1. Fr2PdH6 [Fm-3m, cubic], (110) slab, 12.8 Å thin film: MS1 ionization potential (IP) 5.25 eV
2. KCdSbCl6 [P312, trigonal], (11-20) slab, 10.3 Å thin film: N12-SX ionization potential (IP) 7.48 eV